Computed values

Formula	System	Method	Remark	Isotropic ¹¹⁵In hyperfine coupling a [MHz]	Axial ¹¹⁵In hyperfine coupling b (A∥ = a + 2b) [MHz]
bixbyite indium sesquioxide	gallium–molybdenum complex (Ga(In)–Mo(In)), charge +2, spin 1/2, on the In site with 6 O at a mean 2.19 Å and the In site with 6 O at a mean 2.19 Å, about C1 symmetry, nucleus: In with 6 O at 2.15 to 2.35 Å, 3.36 Å from the atom with the most spin	HSE06 hybrid DFT	the isotropic part lacks core polarization	65.8	0.88